Calculated properties

Q: What does binary-encounter-Bethe (BEB) theory on G0W0 levels//ωB97X-D3(BJ) give for gaseous SiCl3(O2CH) (name: trichloro(formato)silane) (remark: not checked against measurements)?
A: The total electron-impact ionization cross section Q_ion(12 eV) is 0.0130 Å², the total electron-impact ionization cross section Q_ion(15 eV) is 1.39 Å², the total electron-impact ionization cross section Q_ion(20 eV) is 5.07 Å², the total electron-impact ionization cross section Q_ion(30 eV) is 10.6 Å², the total electron-impact ionization cross section Q_ion(50 eV) is 15.5 Å² and the total electron-impact ionization cross section Q_ion(70 eV) is 16.7 Å².

Q: What does r2SCAN ΔSCF on r2SCAN+rVV10 geometries give for a surface N atom (bonded to 3 Ga, and to Si of the adsorbate; 0.1 Å above the adsorbate-free surface's top heavy atom; one of 2 alike) beside reacted Si2Cl6 (split into Cl4Si2 (on Ga and N) and 2 × Cl (on Ga)) on GaN(10-10) (clean surface) (coverage 1.01 × 10¹⁴ cm⁻²) (remark: its lab check passed, but had no case like this; other products may be lower)?
A: The EB(N 1s) (adsorbate-free surface E_vac = 0, calibrated to one experimental line) is 402.86 eV, the N 1s chemical shift referenced to the substrate's own N 1s line is 1.08 eV, the initial-state contribution to the N 1s core-level shift relative to the substrate peak is 0.88 eV and the final-state (screening) contribution to the N 1s binding energy shift from the substrate line is 0.20 eV.

Task: estimate the PBEsol ΔSCF on r2SCAN+rVV10 geometries result for a surface Zn atom (bonded to 3 O, and to O of the adsorbate; 1.2 Å below the adsorbate-free surface's top heavy atom) beside the adsorbed product of the step O-Sn(NMe2)3* + H2O → O-Sn(NMe2)2(OH)* + HNMe2 (earlier: Sn(NMe2)4 binds at O-H and loses NMe2 as HNMe2) on hydroxylated wurtzite ZnO(0001) surface with 5.6 OH per nm² in bridge sites (coverage 0.92 × 10¹⁴ cm⁻²) (remark: its lab check passed, but had no case like this; the slab has an unscreened polarization field; the slab's own field lowers the top's lines by roughly 0.2 eV against the substrate's; the product may have lower forms).
Answer: Zn 2p3/2 chemical shift referenced to the substrate's own Zn 2p3/2 line 0.01 eV

Task: estimate the HISS result for As on Si's site next to interstitial Si in diamond cubic Si in Fd-3m (net spin 1 μB at charge +2 and 0 μB at charge +1, in a metastable form at charge +1) (remark: one charge is never the lowest (negative U); it has rearranged away from the named sites; the pair isn't bound at some charges; this method missed its lab check).
Answer: (2+/1+) thermodynamic transition level above the valence band edge 0.58 eV and (2+/1+) thermodynamic transition level below the conduction band edge 0.84 eV

Q: What does rev-vdW-DF2//r2SCAN+rVV10 give for pyridine adsorbed on AlN(0001), with OH on three in four of the top Al atoms and H2O on the rest (coverage 1.00 × 10¹⁴ cm⁻², molecular state) (remark: not checked against measurements; the slab has an unscreened polarization field; the surface is metastable, as it has a lower form)?
A: The Ead (negative values indicate attraction to the surface) is -0.55 eV.

Q: What does LC-ωPBE-D3(BJ)/SMD//B3LYP-D4 give for the aqueous SiF3-N(CH3)2 + HF reaction (Si–N cleavage, SiCN cluster model) (3 extra explicit H2O, [etchant] = 1 M, associative pathway) (remark: this method missed its lab check; the change with temperature is unreliable; rough, as its top isn't a saddle; ωB97M-V's Si-N barriers are far below those from measured etch rates)?
A: The lg(k/s⁻¹) per bond from Eyring theory at 80 °C and c(etchant) = 1 mol/L is 3.4.

Q: What does r2SCAN+rVV10 give for a vertical stack of monolayer HfS2 (top) and polar monolayer CuGaP2Se6 (bottom) (cells: √3×√3 on 1×1, rotation: 30°, strained to fit: polar layer, its dipole: away from HfS2, its contact side: without Cu) (remark: not checked against measurements)?
A: The valence band top relative to E_vac on the upper side, at the folded-zone Γ point of the supercell is -5.958 eV, the VBM weight on layer 1 from the bottom is 100 %, the VBM weight on layer 2 from the bottom is 0.00 %, the conduction band minimum relative to the vacuum above, at M in the supercell's folded zone is -5.122 eV, the projected weight of the lowest-energy conduction band state on layer 1 from the bottom is 2 % and the projected weight of the lowest-energy conduction band state on layer 2 from the bottom is 98 %.

Q: What does r2SCAN+rVV10 give for cubic rocksalt (B1) ZnO doped with indium on 12.5% of the cation sites, charge-balanced by vacancies on 6.25% of the cation sites (relaxed lattice parameters and positions (zero stress), one Zn39In6O48 SQS, no configurational averaging)?
A: The mean atomic charge of Zn from Bader analysis is 1.33 e, the mean atomic charge of In from Bader analysis is 1.92 e and the mean atomic charge of O from Bader analysis is -1.32 e.

Q: What does HSE06 on r2SCAN geometries give for an O atom (neighbours Ga at 1.85 Å (which has 4 O), Ga at 1.87 Å (4 O), Zn at 2.00 Å (4 O); 2.5 Å from the defect) at an O vacancy holding one H (charge +1; as H on metal; the missing O was bonded to 2 Ga and 1 Zn; nearest metals Ga at 1.7 Å, Zn at 2.0 Å, Ga at 2.5 Å, Ga at 2.8 Å and Ga at 3.2 Å) in amorphous Ga-Zn-O with Ga:Zn = 5:1 (remark: such values missed their lab check; a learned potential made the glass)?
A: The ¹⁷O NMR quadrupolar coupling parameter C_Q is 5.75 MHz and the electric-field-gradient (EFG) asymmetry η is 0.45.

Task: estimate the rev-vdW-DF2 result for W((CH3)3CN)2(N(CH3)2)2 adsorbed on Si-terminated tetragonal WSi2(112).
Answer: ΔE_ZPE upon adsorption 0.12 eV, net charge of the adsorbed species by Bader analysis -0.89 e and work-function difference between the surface with and without the adsorbate, one adsorbate per 1.66 nm² -1.21 eV

Q: What does optB88-vdW//rev-vdW-DF2 give for SiH3SiH2 on F-precovered Mo(321) (10.8 F/nm²) (in-plane cell area 1.11 nm²) (remark: the same calculation in rev-vdW-DF2 missed its lab check on clean surfaces; an adsorbed state may be short-lived)?
A: The ΔE_form (ref. SiH4(g) and H2(g)) is -0.73 eV.

Q: What does r2SCAN + T-matrix and Boltzmann transport give for Mn_{In} in bixbyite indium oxide (indium site with C2 site symmetry, charge +2, 2 unpaired electrons, no scattering by free carriers, 1e20 defects per cm³) (remark: this method missed its lab check on dopants that give free carriers; the defect's scattering is probably a little low; leaves out scattering by the defect's spin or reorientation; sensitive to a small gap between the defect's levels)?
A: The mean phonon relaxation rate due to defect scattering at 0.5 THz is 0.033 ns⁻¹, the mean phonon relaxation rate due to defect scattering at 1 THz is 0.54 ns⁻¹, the mean phonon relaxation rate due to defect scattering at 1.5 THz is 2.9 ns⁻¹, the mean phonon relaxation rate due to defect scattering at 2 THz is 11 ns⁻¹, the mean phonon relaxation rate due to defect scattering at 3 THz is 75 ns⁻¹ and the mean phonon relaxation rate due to defect scattering at 4 THz is 83 ns⁻¹.

Task: estimate the r2SCAN+rVV10 result for the etch step (*Ge)2(*GeH)Ge(OH) + H2O(g) + H2O(g) → (*Ge)2Ge(OH)2 + *GeH2 + H2O(g) (H2O breaking the Ge-Ge dimer bond, with a second H2O as the proton's relay) on (100)-oriented germanium (2×1 surface, 1 OH + 1 H on each dimer, all OH on one side of the dimer row) (at the Ge (initially O 1.80 Å, Ge 2.44/2.45/2.51 Å) where the 2.51 Å bond breaks, 1.28 nm² cell area) (remark: not checked against measurements).
Answer: total binding energy of the two coadsorbed reactants relative to the free molecules and surface (negative if bound) -1.43 eV, energy of the separated products relative to the separated reactants -0.19 eV, reaction energy from separated reactants to adsorbed products -0.80 eV and energy required to desorb the volatile reaction product 0.61 eV

Q: What does rev-vdW-DF2 give for the reaction BH3* + F* → BH2* + HF* on Rh(111) precovered with 11.9 F per nm² (1.01 nm² cell) (remark: not checked against measurements; an adsorbed state may be short-lived)?
A: The reaction energy for separately adsorbed reactants and products is -2.13 eV.

Q: What does r2SCAN ΔSCF give for a Zn atom (neighbours O at 1.92, 2.11 and 2.14 Å; H at 1.57 Å; nearest metal Ga at 2.85 Å; 1.57 Å from the defect) at an O vacancy holding one H (charge -1; as H on metal; the missing O was bonded to 1 Ga and 2 Zn; nearest metals Zn at 1.5 Å, Zn at 2.1 Å, Ga at 2.7 Å, Ga at 2.9 Å and Ga at 3.4 Å) in amorphous Ga-Zn-O with Ga:Zn = 1:1 (remark: not checked against measurements; a learned potential made the glass; metals trap two of the electrons; without the cell's charged background, about 0.2 eV higher per unit of positive charge)?
A: The Zn 2p XPS binding energy shift vs. the mean over Zn atoms in the defect-free film is 0.33 eV.

Q: What does r2SCAN on HSE06 geometries give for the Ge_{Si}–S_{O} center in alpha-quartz silica (charge -1, spin 1/2, about C1 symmetry, nucleus: Ge with 3 O at 1.81 to 1.84 Å and 1 S at 2.39 Å, part of the defect and with the most spin) (remark: a lower, rearranged state exists; the sign means little, as η is near 1)?
A: The germanium-73 quadrupole coupling constant (QCC) is 37.9 MHz.

Task: estimate the HSE06 ΔSCF on r2SCAN+rVV10 geometries result for a Zn atom (in HOZn; bonded to O, and to 2 O of the surface) of the adsorbed product of the step O-ZnEt* + H2O → O-Zn(OH)* + C2H6 (earlier: ZnEt2 binds at O-H and loses Et as C2H6) on hydroxylated monoclinic HfO2(-111), with 2.3 terminal OH and 2.3 bridging OH per nm² (coverage 0.76 per nm²) (remark: not checked against measurements; the product may have lower forms).
Answer: Zn 2p3/2 XPS shift relative to Zn bonded to 2 C in diethylzinc vapor -0.75 eV

Task: estimate the r2SCAN meta-GGA result for S diffusion along the Σ3 (111)[1-10] symmetric tilt grain boundary in fcc Ir (remark: this method missed its lab check).
Answer: Em of the substitutional S–Ir vacancy pair along [1-10] 2.27 eV and Em of the substitutional S–Ir vacancy pair along [11-2] 2.27 eV

Q: What does r2SCAN on HSE06 geometries give for W_{Zr} in baddeleyite (zirconia) (charge 0, spin 1, about C1 symmetry, nucleus: Zr with 7 O at 2.06 to 2.26 Å, 3.45 Å from the atom with the most spin)?
A: The ∫(ρ↑ − ρ↓) dV over the atom's Voronoi cell is 0.008 electrons.

Task: estimate the LDA on r2SCAN+rVV10 geometries result for a short-circuited Mo(110)/ZrO2(001)/Mo(110) capacitor with a polar Pca2_1 film (8 cation planes thick, bcc Mo strained to fit the film, abrupt single-domain model, polarization counted from cubic fluorite, with 1/2 O added for each outermost cation at its top interface, polarized away from the top interface) (remark: not checked against measurements).
Answer: Δ(E_CBM − EF) at the top interface relative to the stoichiometric termination -0.14 eV

Q: What does HSE06 on r2SCAN geometries give for an O atom (bonded to 4 Zn at 1.93 to 2.02 Å) in amorphous Ga-Zn-O with Ga:Zn = 1:5 (non-defective cell, melt-quench realization 5) (remark: such values missed their lab check; a learned potential made the glass)?
A: The ¹⁷O NMR quadrupolar coupling parameter C_Q is 1.93 MHz.

Q: What does LAK on r2SCAN geometries give for an O atom (bonded to 1 Ga and 3 Zn; 2.91 Å from the defect) at an O vacancy holding one H (charge +1; as H on metal; the missing O was bonded to 1 Ga and 3 Zn; nearest metals Zn at 1.8 Å, Zn at 1.9 Å, Zn at 2.8 Å, Ga at 3.0 Å and Zn at 3.2 Å) in amorphous Ga-Zn-O with Ga:Zn = 1:2 (remark: such values missed their lab check; a learned potential made the glass; includes a lasting rearrangement of the glass; the sign means little, as η is near 1)?
A: The ¹⁷O NMR quadrupolar coupling parameter C_Q is 3.20 MHz.

Q: What does DD-PBE0 on HSE06 geometries give for the C_{B}–V_{N} center in hexagonal boron nitride (q = -1, S = 1/2, approximately C1 symmetry, experimental lattice) (remark: this charge is never the stable one)?
A: The sum of B atomic spin populations is 0.18 electrons, the sum of C atomic spin populations is 0.63 electrons and the sum of N atomic spin populations is 0.18 electrons.

Task: estimate the HSE06 ΔSCF on r2SCAN geometries result for a Zn atom (neighbours O at 1.86, 1.95, 1.96 and 2.25 Å; nearest metal Ga at 2.75 Å) in non-crystalline In–Ga–Zn oxide with [In]:[Ga]:[Zn] = 1:3:6 (non-defective cell, melt-quench realization 8) (remark: not checked against measurements; a learned potential made the glass).
Answer: Zn 2p XPS binding energy shift vs. the mean over Zn atoms in the defect-free film -0.22 eV

Task: estimate the rev-vdW-DF2 result for an ordered monolayer of the carboxylic acid C7H5F9O2 (R-COOH → RCOO* + H*, R = 1H,1H,2H,2H-perfluorohexyl, H* on a surface anion) on bare anatase TiO2(101) (2.07 molecules per nm², 2 per cell) (remark: this kind of calculation missed its lab check; such tilts were far too large).
Answer: average inclination of the tails to the substrate normal 72.5 deg

Q: What does ωB97X-D3(BJ) give for the product complex of the gas-phase ligand exchange Sc(N(CH3)2)3 + SiH2Cl2 → Sc(N(CH3)2)2Cl + SiH2ClN(CH3)2 (singlet state)?
A: The ΔS with respect to the free reactants at 298 K and 1 bar is -191.4 J/(mol K), the N–Si bond length (additional bond between the reactants) is 2.03 Å, the N-Si Mayer bond order (extra bond between the reactants) is 0.53 and the sum of Hirshfeld charges on the atoms of the first reactant is 0.39 e.

Task: estimate the optB88-vdW//rev-vdW-DF2 result for the SiH2I2* → SiHI2* + H* elementary reaction on Si-terminated PtSi ((011) facet, axes b < a < c) with an Cl precoverage of 6.3 per nm² (in-plane cell area 1.58 nm²) (remark: not checked against measurements; the surface itself rearranges).
Answer: reaction energy for separately adsorbed reactants and products 0.37 eV

Task: estimate the TASK on r2SCAN geometries result for the F-43m phase of GaSb with Te-for-Sb substitution at 6.25% of the Sb positions (doping level 1.1×10²¹ cm⁻³) (without spin-orbit coupling, r2SCAN+rVV10 cell size and shape kept as before doping, periodically spaced neutral dopants) (remark: the same calculation in HSE06 missed its lab check; the sampled k-points may miss some valleys).
Answer: Fermi level with the valence band maximum set to zero 1.578 eV, absorption-edge blueshift 0.764 eV, m*_opt (electrons) 0.208 m_e and bare plasma frequency ωp 2.70 eV

Task: estimate the HSE06 hybrid DFT result for the Be_{Si}–Cl_{C} center in 4H-silicon carbide in P63mc, No. 186 (minimum-energy configuration at every charge state) (remark: not checked against measurements).
Answer: (0/-1) charge transition level above the VBM at -1.5% hydrostatic volume change 2.849 eV, (0/-1) charge transition level above the VBM at +1.5% hydrostatic volume change 2.801 eV, (0/-1) charge transition level above the VBM at -2% biaxial strain in the (001) plane 2.810 eV, (0/-1) charge transition level above the VBM at +2% biaxial strain in the (001) plane 2.640 eV, defect level E(0/-1) − Ev in the most stable orientation, uniaxially stressed along [100] to -1% strain 2.757 eV and defect level E(0/-1) − Ev in the most stable orientation, uniaxially stressed along [100] to +1% strain 2.761 eV

Q: What does HSE06 band edges on the r2SCAN+rVV10 line-up give for a shorted capacitor of polar (Pca21) Hf0.5Zr0.5O2 (001) on Ti-ended TiN(111) and under Ir(111) (8 cation planes thick, ordered alloy, rock-salt TiN and fcc Ir strained to fit the film, abrupt single-domain model, polarization counted from cubic fluorite, polarized toward the top interface) (remark: this method missed its lab check; the top electrode is strained by up to 6.9%)?
A: The electron Schottky barrier height with polarization pointing away from the interface is 1.58 eV, the electron barrier height for polarization directed toward the interface is 3.37 eV, the p-type SBH (polarization away from the interface) is 4.23 eV and the depth of the valence-band maximum below the electrode Fermi level (P toward the interface) is 2.45 eV.

Q: What does B3LYP-D4/C-PCM give for the aqueous Sn(OH)F2-OSn(OH)3 + H3PO4 reaction (Sn–O cleavage, SnO2 cluster model) (extra explicit waters: 3, etchant: 1 M, path: new group binds to the metal first) (remark: this method missed its lab check; rough, as its top isn't a saddle; the metal has fewer neighbors than in many solids, so may react far more easily than its film; the metal may hold too few waters; ωB97M-V's barriers on metals are below measured ones; forms with a further bridge, which can be much lower, were left out)?
A: The ΔG(lower → upper point) at T = 25 °C using the barrier-determining pair from ωB97M-V is 56.4 kJ mol⁻¹.

Task: estimate the RPBE on rescaled rev-vdW-DF2 geometries result for interstitial nitrogen in the subsurface region of stepped Ru(10-15) (N coverage 9.9 atoms/nm² (10 per cell), most weakly bound atom at its most stable site 2.15–4.3 Å below the surface, the rest staying adsorbed) (remark: the same calculation in rev-vdW-DF2 missed its lab check on pure metals; reference state: metastable, as a structure with two adatoms bonded lies lower).
Answer: ΔE vs. N(ads) 1.08 eV